Computed values

| Formula | Case | Theory | Remark | Result |
|---|---|---|---|---|
| clean ruthenium (0001) surface | reaction [C6H5FN]* + Ru(tmm)(CO)3 → [C6H5FN]Ru(tmm)(CO)2* + CO (Ru(tmm)(CO)3 = tricarbonyl(trimethylenemethane)ruthenium) at a full inhibitor layer of FC6H4NH2 (bound by FC6H4NH2 → C6H5NF* + ½ H2; 2.5 per nm²), in-plane cell area 1.57 nm², pressure of the gas 10 Pa | transition-state theory on optB88-vdW//r2SCAN+rVV10 | not checked against measurements; an unconfirmed saddle; with estimated vibrations | log10 of the net rate per site in s⁻¹, ignoring competing reactions (150 °C) -9.3; log10 of the net rate per site in s⁻¹, ignoring competing reactions (250 °C) -7.8; log10 of the net rate per site in s⁻¹, ignoring competing reactions (350 °C) -6.7 |
| bare TiN(100) slab | reaction RuO4 → RuO3* + O* at a full inhibitor layer of 1,2,4-triazole (bound by triazole → C2H2N3* + ½ H2; 5.6 per nm²), in-plane cell area 1.78 nm², pressure of the gas 10 Pa | transition-state theory on r2SCAN+rVV10 | not checked against measurements; from a constrained structure, not a true saddle; the top may be a constrained point on the way into the layer; with estimated vibrations | log10 of the prefactor of the reaction from the adsorbed state in s⁻¹ (250 °C) 11.1; log10 of the rate constant of the reaction from the adsorbed state in s⁻¹ (250 °C) 1.4; log10 of the reverse rate constant in s⁻¹ (250 °C) -11.7 |
| Si-H/NH-terminated β-Si3N4(0001) (6.0 and 6.0 nm⁻², respectively) | reaction Si-H* + MoF6 → Si-F* + MoHF5, 1.50 nm² of surface per supercell | optB88-vdW//r2SCAN+rVV10 | r2SCAN+rVV10 missed its lab check on barriers; includes a rearrangement of the surface; the adsorbed molecule has a nearly broken bond | activation barrier (from the adsorbed state) 1.74 eV |
| amorphous WO3, OH coverage 4.1 nm⁻² (native WOx model) | reaction Ru(chd)(CO)3 → Ru(chd)(CO)2* + CO (Ru(chd)(CO)3 = tricarbonyl(1,3-cyclohexadiene)ruthenium), 1.46 nm² of surface per supercell | r2SCAN+rVV10 | one patch of a glass that a learned potential made | Ru-O distance at the transition state (a bond that the reaction forms) 2.45 Å; Ru-C distance at the transition state (a bond that the reaction breaks) 2.93 Å; lower bound on the transition state's imaginary frequency 69 cm-1 |